Simulation summary

ωB97M-V/SMD//B3LYP-D4 predicts that the transition state in the aqueous oxidation of the Si-Si bond of Si(SiH3)(OH)2-SiH3 (a cluster model of silicon) by Br2 (3 further explicit waters, etchant at 1 mol/L, one-step oxidation; at this point: 2 Si-Br bonds form, Si-Si breaks and Br-Br breaks) has a Si-Si WBO (bond to leaving group) of 0.70, a partial charge on the central Si from IAO population analysis of 1.12 e, an IAO partial charge of the leaving silicon atom of 0.26 e and a WBI of the forming Si–Br bond of 0.12.